Computed values

HSE predicts that TlBO2 [No. 167] has a calculated direct band gap of 3.91 eV.
HSE predicts that Al6CON4 [P21] has a calculated direct band gap of 4.91 eV.
r²SCANh predicts that Ba3Si2Te2 [No. 13] has a calculated direct band gap of 1.74 eV, a calculated band gap in the presence of spin-orbit coupling of 1.69 eV, a ρ_calc of 4.18 g/cm^3 and an energy relative to competing phases of 102 meV/atom.
HSE predicts that KHgF3 [R3c] has a calculated direct band gap of 2.82 eV and a calculated band gap in the presence of spin-orbit coupling of 2.68 eV.
HSE predicts that langasite-type Ca3Ga3TaSi2O14 has a calculated direct band gap of 5.99 eV, a ρ_calc of 4.60 g/cm^3 and an energy relative to competing phases of -6 meV/atom. In experiments on it, the density is 4.63 g/cm³ (langasite type, single crystal, 298 K).
HSE gives Li4NiSn4O12 [No. 12] a calculated direct band gap of 3.07 eV.
HSE predicts that ScBO3 [No. 15] has a calculated direct band gap of 6.47 eV.
HSE gives Lu5Y6CuO18 [No. 8] a calculated direct band gap of 2.11 eV and a calculated band gap in the presence of spin-orbit coupling of 2.08 eV.
HSE gives La3Al5O12 garnet a calculated direct band gap of 5.24 eV, a ρ_calc of 5.21 g/cm^3 and an energy relative to competing phases of 55 meV/atom.
HSE predicts that BeTiN2 [No. 62] has a calculated direct band gap of 2.33 eV.
HSE gives Tl2CuAsO4 [No. 4] a calculated direct band gap of 3.27 eV.
HSE predicts that ordered Ge0.125Si0.875 [No. 4] has a calculated direct band gap of 1.66 eV and a calculated band gap in the presence of spin-orbit coupling of 1.47 eV.